Calculated properties

Crystal, Symmetry, Method, Remark, Mean electron effective mass [m_e], experiment
AuBr4Cs5, I4/mmm, GGA-PBEsol, -, 0.48, -
Ba3AlO4F, I4/mcm, GGA-PBEsol, -, 0.97, -
CClO2Si, C2/m, r²SCAN+rVV10, -, 6.64, -
Ca2MgTe3, P-3m1, GGA-PBEsol, -, 0.37, -
Cd3Mg2STe4, R3m, r²SCAN, -, 0.16, -
Al4As2InSb3, Cm, optB88-vdW, -, 0.08, -
HgMgS4Zn2, R3m, DFT-LDA, -, 0.13, -
Ca2Se2SrTe, Cm, GLLB-SC, doubtful, 0.39, -
InN2Sc, P4/nmm, DFT-LDA, -, 0.29, -
CsHSn, P2_1/m, PBEsol+SOC, -, 0.18, -
AsGeK, P6_3mc, GGA-PBEsol, -, 0.11, -
NaZn2AlTe4, I-42m, HSE, -, 0.16, -
AuInTe2, I-42m, r²SCAN, -, 0.27, -
Be5Se2Te3, I-4m2, mBJ, -, 0.45, -
Al2AsPSi2, Cm, r²SCAN, doubtful, 0.34, -
MgAg2TiSe4, I-4, TASK, doubtful, 1.27, -
Li2ThGeSe3S, Pm, r²SCAN, -, 0.81, -
I6MgRbSb, P312, r²SCAN, doubtful: two programs disagree under PBEsol, 1.34, -
CuAu-ordered CuGaS2, P-4m2, DFT-LDA, -, 0.12, CuGaS2 (I-42d): electron mass 0.13 m_e (phase-shift-difference)
CuAgHgGeS4, I-4, r²SCAN, doubtful: the gap is so narrow that the bands may be inverted, 0.07, -
Cd3STe4Zn2, R3m, r²SCAN, -, 0.12, -
Cl3IInNaRb2, Pm, GGA-PBEsol, -, 0.68, -
Al2Ca3Te6, R3, r²SCAN, -, 0.85, -
K6F4BrCl, C2/m, DFT-LDA, -, 0.48, -
AlAs4BGaIn, Pm, r²SCAN, -, 0.21, -
Mg2O7Zn5, R3m, GGA-PBEsol, -, 0.20, -
SnZn4S5, Imm2, r²SCAN, -, 0.70, -
MgTe4Y2, R-3m, DFT-LDA, -, 0.43, -
Be2F5Rb, C2, optB88-vdW, -, 0.58, -
Ag3HfNaS4, P-43m, r²SCAN, -, 0.34, -
β-BaHfO8P2, -, HSE, -, 0.72, -
Al2KLiS4, I-4, r²SCAN, -, 0.37, -